Computed values

- cubic Sc2Pt2BiSb (space group #216), temperature: 300, grain: 50: r2SCAN meta-GGA largest eigenvalue of κ_lat (r2SCAN, phonon BTE, T = 300 K) 7.67 W m-1 K-1, isotopically pure average lattice thermal conductivity at 300 K (r2SCAN, BTE) 7.69 W m-1 K-1, τ_4ph⁻¹/τ_tot⁻¹ for heat-carrying modes (r2SCAN-BTE, T = 300 K) 4.7 %, Λ at κ_cum/κL = 0.5 (r2SCAN phonon BTE, 300 K) 117.8 nm, aa component of the lattice thermal conductivity tensor at 300 K (BTE with r2SCAN force constants) 7.67 W m-1 K-1, b-axis lattice thermal conductivity at 300 K from the Boltzmann transport equation with r2SCAN 7.67 W m-1 K-1
- NbCoSn (space group F-43m): r2SCAN meta-GGA largest eigenvalue of κ_lat (r2SCAN, phonon BTE, T = 300 K) 22.62 W m-1 K-1
- tetragonal BeGeN2 (space group #115), temperature: 300: r2SCAN meta-GGA largest eigenvalue of κ_lat (r2SCAN, phonon BTE, T = 300 K) 140.56 W m-1 K-1, isotopically pure average lattice thermal conductivity at 300 K (r2SCAN, BTE) 160.56 W m-1 K-1, τ_4ph⁻¹/τ_tot⁻¹ for heat-carrying modes (r2SCAN-BTE, T = 300 K) 1.6 %, Λ at κ_cum/κL = 0.5 (r2SCAN phonon BTE, 300 K) 140.7 nm, aa component of the lattice thermal conductivity tensor at 300 K (BTE with r2SCAN force constants) 140.56 W m-1 K-1, b-axis lattice thermal conductivity at 300 K from the Boltzmann transport equation with r2SCAN 140.56 W m-1 K-1
- hexagonal BePo (space group #186), temperature: 300: r2SCAN meta-GGA largest eigenvalue of κ_lat (r2SCAN, phonon BTE, T = 300 K) 36.72 W m-1 K-1, isotopically pure average lattice thermal conductivity at 300 K (r2SCAN, BTE) 36.18 W m-1 K-1, τ_4ph⁻¹/τ_tot⁻¹ for heat-carrying modes (r2SCAN-BTE, T = 300 K) 10.2 %, Λ at κ_cum/κL = 0.5 (r2SCAN phonon BTE, 300 K) 116.0 nm, aa component of the lattice thermal conductivity tensor at 300 K (BTE with r2SCAN force constants) 36.72 W m-1 K-1, b-axis lattice thermal conductivity at 300 K from the Boltzmann transport equation with r2SCAN 36.72 W m-1 K-1
- tetragonal In2GeTe (space group #122), temperature: 300: r²SCAN+rVV10 largest eigenvalue of κ_lat (r2SCAN, phonon BTE, T = 300 K) 5.57 W m-1 K-1, isotopically pure average lattice thermal conductivity at 300 K (r2SCAN, BTE) 5.39 W m-1 K-1, τ_4ph⁻¹/τ_tot⁻¹ for heat-carrying modes (r2SCAN-BTE, T = 300 K) 23.1 %, Λ at κ_cum/κL = 0.5 (r2SCAN phonon BTE, 300 K) 94.3 nm, aa component of the lattice thermal conductivity tensor at 300 K (BTE with r2SCAN force constants) 5.57 W m-1 K-1, b-axis lattice thermal conductivity at 300 K from the Boltzmann transport equation with r2SCAN 5.57 W m-1 K-1
- trigonal ZnHfN2 (space group #156), temperature: 300: r2SCAN meta-GGA largest eigenvalue of κ_lat (r2SCAN, phonon BTE, T = 300 K) 9.12 W m-1 K-1, isotopically pure average lattice thermal conductivity at 300 K (r2SCAN, BTE) 8.76 W m-1 K-1, τ_4ph⁻¹/τ_tot⁻¹ for heat-carrying modes (r2SCAN-BTE, T = 300 K) 9.3 %, Λ at κ_cum/κL = 0.5 (r2SCAN phonon BTE, 300 K) 34.7 nm, aa component of the lattice thermal conductivity tensor at 300 K (BTE with r2SCAN force constants) 9.12 W m-1 K-1, b-axis lattice thermal conductivity at 300 K from the Boltzmann transport equation with r2SCAN 9.12 W m-1 K-1
- Co2Al4O9 (space group P-3c1), temperature: 300: r2SCAN meta-GGA largest eigenvalue of κ_lat (r2SCAN, phonon BTE, T = 300 K) 34.18 W m-1 K-1, isotopically pure average lattice thermal conductivity at 300 K (r2SCAN, BTE) 34.17 W m-1 K-1, τ_4ph⁻¹/τ_tot⁻¹ for heat-carrying modes (r2SCAN-BTE, T = 300 K) 2.0 %, Λ at κ_cum/κL = 0.5 (r2SCAN phonon BTE, 300 K) 87.9 nm, aa component of the lattice thermal conductivity tensor at 300 K (BTE with r2SCAN force constants) 33.65 W m-1 K-1, b-axis lattice thermal conductivity at 300 K from the Boltzmann transport equation with r2SCAN 33.65 W m-1 K-1
- colquiriite-type LiSrAlF6: r2SCAN meta-GGA largest eigenvalue of κ_lat (r2SCAN, phonon BTE, T = 300 K) 2.53 W m-1 K-1
- triclinic KAlSn5 (space group #1), temperature: 300: r²SCAN+rVV10 largest eigenvalue of κ_lat (r2SCAN, phonon BTE, T = 300 K) 0.84 W m-1 K-1, isotopically pure average lattice thermal conductivity at 300 K (r2SCAN, BTE) 0.73 W m-1 K-1, τ_4ph⁻¹/τ_tot⁻¹ for heat-carrying modes (r2SCAN-BTE, T = 300 K) 32.0 %, Λ at κ_cum/κL = 0.5 (r2SCAN phonon BTE, 300 K) 11.5 nm, aa component of the lattice thermal conductivity tensor at 300 K (BTE with r2SCAN force constants) 0.70 W m-1 K-1, b-axis lattice thermal conductivity at 300 K from the Boltzmann transport equation with r2SCAN 0.75 W m-1 K-1
- monoclinic LaYO2(O2) (space group #8): r2SCAN meta-GGA largest eigenvalue of κ_lat (r2SCAN, phonon BTE, T = 300 K) 9.38 W m-1 K-1
- cubic pyrochlore Y2Ge2O7, temperature: 300: r2SCAN meta-GGA largest eigenvalue of κ_lat (r2SCAN, phonon BTE, T = 300 K) 7.62 W m-1 K-1, isotopically pure average lattice thermal conductivity at 300 K (r2SCAN, BTE) 7.65 W m-1 K-1, τ_4ph⁻¹/τ_tot⁻¹ for heat-carrying modes (r2SCAN-BTE, T = 300 K) 7.0 %, Λ at κ_cum/κL = 0.5 (r2SCAN phonon BTE, 300 K) 50.2 nm, aa component of the lattice thermal conductivity tensor at 300 K (BTE with r2SCAN force constants) 7.62 W m-1 K-1, b-axis lattice thermal conductivity at 300 K from the Boltzmann transport equation with r2SCAN 7.62 W m-1 K-1
- orthorhombic AlC2P (space group #26), temperature: 300, grain: 20: r2SCAN meta-GGA largest eigenvalue of κ_lat (r2SCAN, phonon BTE, T = 300 K) 310.76 W m-1 K-1, isotopically pure average lattice thermal conductivity at 300 K (r2SCAN, BTE) 266.38 W m-1 K-1, τ_4ph⁻¹/τ_tot⁻¹ for heat-carrying modes (r2SCAN-BTE, T = 300 K) 2.0 %, Λ at κ_cum/κL = 0.5 (r2SCAN phonon BTE, 300 K) 538.6 nm, aa component of the lattice thermal conductivity tensor at 300 K (BTE with r2SCAN force constants) 310.76 W m-1 K-1, b-axis lattice thermal conductivity at 300 K from the Boltzmann transport equation with r2SCAN 229.31 W m-1 K-1
- tetragonal NaMnAs (space group #129), temperature: 300: r2SCAN meta-GGA (remark: without scattering by spins) largest eigenvalue of κ_lat (r2SCAN, phonon BTE, T = 300 K) 5.50 W m-1 K-1, isotopically pure average lattice thermal conductivity at 300 K (r2SCAN, BTE) 4.47 W m-1 K-1, aa component of the lattice thermal conductivity tensor at 300 K (BTE with r2SCAN force constants) 5.50 W m-1 K-1, b-axis lattice thermal conductivity at 300 K from the Boltzmann transport equation with r2SCAN 5.50 W m-1 K-1, κL along c at 300 K (r2SCAN-BTE) 2.41 W m-1 K-1
- stannite Cu2ZnSiTe4 (space group I-42m), temperature: 300: r2SCAN meta-GGA largest eigenvalue of κ_lat (r2SCAN, phonon BTE, T = 300 K) 8.97 W m-1 K-1, isotopically pure average lattice thermal conductivity at 300 K (r2SCAN, BTE) 8.58 W m-1 K-1, τ_4ph⁻¹/τ_tot⁻¹ for heat-carrying modes (r2SCAN-BTE, T = 300 K) 14.9 %, Λ at κ_cum/κL = 0.5 (r2SCAN phonon BTE, 300 K) 139.8 nm, aa component of the lattice thermal conductivity tensor at 300 K (BTE with r2SCAN force constants) 8.97 W m-1 K-1, b-axis lattice thermal conductivity at 300 K from the Boltzmann transport equation with r2SCAN 8.97 W m-1 K-1
- monoclinic Ca2Pb3O8 (space group #12), temperature: 300: r2SCAN meta-GGA largest eigenvalue of κ_lat (r2SCAN, phonon BTE, T = 300 K) 9.76 W m-1 K-1, isotopically pure average lattice thermal conductivity at 300 K (r2SCAN, BTE) 5.34 W m-1 K-1, τ_4ph⁻¹/τ_tot⁻¹ for heat-carrying modes (r2SCAN-BTE, T = 300 K) 6.0 %, Λ at κ_cum/κL = 0.5 (r2SCAN phonon BTE, 300 K) 18.5 nm, aa component of the lattice thermal conductivity tensor at 300 K (BTE with r2SCAN force constants) 3.69 W m-1 K-1, b-axis lattice thermal conductivity at 300 K from the Boltzmann transport equation with r2SCAN 9.76 W m-1 K-1
- tetragonal La2Be2SiO7 (space group #113), temperature: 300: r2SCAN meta-GGA largest eigenvalue of κ_lat (r2SCAN, phonon BTE, T = 300 K) 8.01 W m-1 K-1, isotopically pure average lattice thermal conductivity at 300 K (r2SCAN, BTE) 7.49 W m-1 K-1, τ_4ph⁻¹/τ_tot⁻¹ for heat-carrying modes (r2SCAN-BTE, T = 300 K) 4.4 %, Λ at κ_cum/κL = 0.5 (r2SCAN phonon BTE, 300 K) 71.3 nm, aa component of the lattice thermal conductivity tensor at 300 K (BTE with r2SCAN force constants) 7.21 W m-1 K-1, b-axis lattice thermal conductivity at 300 K from the Boltzmann transport equation with r2SCAN 7.21 W m-1 K-1
- orthorhombic MnGe3O8 (space group #65), temperature: 300: r2SCAN meta-GGA (remark: without scattering by spins) largest eigenvalue of κ_lat (r2SCAN, phonon BTE, T = 300 K) 51.82 W m-1 K-1, isotopically pure average lattice thermal conductivity at 300 K (r2SCAN, BTE) 41.85 W m-1 K-1, aa component of the lattice thermal conductivity tensor at 300 K (BTE with r2SCAN force constants) 36.21 W m-1 K-1, b-axis lattice thermal conductivity at 300 K from the Boltzmann transport equation with r2SCAN 32.32 W m-1 K-1, κL along c at 300 K (r2SCAN-BTE) 51.82 W m-1 K-1
- tetragonal perovskite RbTaO3, temperature: 300: r2SCAN meta-GGA largest eigenvalue of κ_lat (r2SCAN, phonon BTE, T = 300 K) 9.09 W m-1 K-1, isotopically pure average lattice thermal conductivity at 300 K (r2SCAN, BTE) 7.47 W m-1 K-1, τ_4ph⁻¹/τ_tot⁻¹ for heat-carrying modes (r2SCAN-BTE, T = 300 K) 18.3 %, Λ at κ_cum/κL = 0.5 (r2SCAN phonon BTE, 300 K) 6.3 nm, aa component of the lattice thermal conductivity tensor at 300 K (BTE with r2SCAN force constants) 9.09 W m-1 K-1, b-axis lattice thermal conductivity at 300 K from the Boltzmann transport equation with r2SCAN 9.09 W m-1 K-1
- ZnWN2 (space group P63mc), temperature: 300: r2SCAN meta-GGA largest eigenvalue of κ_lat (r2SCAN, phonon BTE, T = 300 K) 25.96 W m-1 K-1, isotopically pure average lattice thermal conductivity at 300 K (r2SCAN, BTE) 22.27 W m-1 K-1, τ_4ph⁻¹/τ_tot⁻¹ for heat-carrying modes (r2SCAN-BTE, T = 300 K) 8.0 %, Λ at κ_cum/κL = 0.5 (r2SCAN phonon BTE, 300 K) 41.6 nm, aa component of the lattice thermal conductivity tensor at 300 K (BTE with r2SCAN force constants) 25.96 W m-1 K-1, b-axis lattice thermal conductivity at 300 K from the Boltzmann transport equation with r2SCAN 25.96 W m-1 K-1
- monoclinic SnAs (space group #12), temperature: 300: r²SCAN+rVV10 largest eigenvalue of κ_lat (r2SCAN, phonon BTE, T = 300 K) 16.07 W m-1 K-1, isotopically pure average lattice thermal conductivity at 300 K (r2SCAN, BTE) 8.89 W m-1 K-1, τ_4ph⁻¹/τ_tot⁻¹ for heat-carrying modes (r2SCAN-BTE, T = 300 K) 10.0 %, Λ at κ_cum/κL = 0.5 (r2SCAN phonon BTE, 300 K) 70.9 nm, aa component of the lattice thermal conductivity tensor at 300 K (BTE with r2SCAN force constants) 3.72 W m-1 K-1, b-axis lattice thermal conductivity at 300 K from the Boltzmann transport equation with r2SCAN 16.07 W m-1 K-1
- chalcopyrite ZnGeAs2 (space group I-42d), temperature: 300: r²SCAN+rVV10 largest eigenvalue of κ_lat (r2SCAN, phonon BTE, T = 300 K) 21.14 W m-1 K-1, isotopically pure average lattice thermal conductivity at 300 K (r2SCAN, BTE) 21.16 W m-1 K-1, τ_4ph⁻¹/τ_tot⁻¹ for heat-carrying modes (r2SCAN-BTE, T = 300 K) 8.8 %, Λ at κ_cum/κL = 0.5 (r2SCAN phonon BTE, 300 K) 242.3 nm, aa component of the lattice thermal conductivity tensor at 300 K (BTE with r2SCAN force constants) 20.26 W m-1 K-1, b-axis lattice thermal conductivity at 300 K from the Boltzmann transport equation with r2SCAN 20.26 W m-1 K-1; vs experiment: thermal conductivity 0.11 W/(cm K), or 11 W/(m K) (300 K)
- orthorhombic MgCrIrS4 (space group #74), temperature: 300: r2SCAN meta-GGA (remark: without scattering by spins) largest eigenvalue of κ_lat (r2SCAN, phonon BTE, T = 300 K) 28.54 W m-1 K-1, isotopically pure average lattice thermal conductivity at 300 K (r2SCAN, BTE) 22.95 W m-1 K-1, aa component of the lattice thermal conductivity tensor at 300 K (BTE with r2SCAN force constants) 20.06 W m-1 K-1, b-axis lattice thermal conductivity at 300 K from the Boltzmann transport equation with r2SCAN 28.54 W m-1 K-1, κL along c at 300 K (r2SCAN-BTE) 19.28 W m-1 K-1
- tetragonal CuPN2 (space group #122), temperature: 300: r2SCAN meta-GGA largest eigenvalue of κ_lat (r2SCAN, phonon BTE, T = 300 K) 17.05 W m-1 K-1, isotopically pure average lattice thermal conductivity at 300 K (r2SCAN, BTE) 15.14 W m-1 K-1, τ_4ph⁻¹/τ_tot⁻¹ for heat-carrying modes (r2SCAN-BTE, T = 300 K) 18.1 %, Λ at κ_cum/κL = 0.5 (r2SCAN phonon BTE, 300 K) 332.7 nm, aa component of the lattice thermal conductivity tensor at 300 K (BTE with r2SCAN force constants) 14.12 W m-1 K-1, b-axis lattice thermal conductivity at 300 K from the Boltzmann transport equation with r2SCAN 14.12 W m-1 K-1
- rutile HfO2 (space group #136), temperature: 300: r2SCAN meta-GGA largest eigenvalue of κ_lat (r2SCAN, phonon BTE, T = 300 K) 34.50 W m-1 K-1, isotopically pure average lattice thermal conductivity at 300 K (r2SCAN, BTE) 26.61 W m-1 K-1, τ_4ph⁻¹/τ_tot⁻¹ for heat-carrying modes (r2SCAN-BTE, T = 300 K) 5.1 %, Λ at κ_cum/κL = 0.5 (r2SCAN phonon BTE, 300 K) 55.5 nm, aa component of the lattice thermal conductivity tensor at 300 K (BTE with r2SCAN force constants) 22.44 W m-1 K-1, b-axis lattice thermal conductivity at 300 K from the Boltzmann transport equation with r2SCAN 22.44 W m-1 K-1; vs experiment: HfO2 (monoclinic, P21/c): thermal conductivity 1.14 W/(m K)